Computed values

1. CsCl-type PdAl, hafnium-on-palladium substitution, 1 in 16: HISS density of states within about 0.4 eV of the Fermi level 0.321 states/eV per atom
2. Sc4BBi2 (I4/mmm): r²SCAN+SOC density of states within about 0.4 eV of the Fermi level 0.600 states/eV per atom
3. beta-Ti3Au (Pm-3n): vdW-DF-cx density of states within about 0.4 eV of the Fermi level 1.122 states/eV per atom
4. Hf3Si2 (P4/mbm), cadmium-on-hafnium substitution (4-fold site), 16.7% Cd: GGA-PBEsol density of states within about 0.4 eV of the Fermi level 0.419 states/eV per atom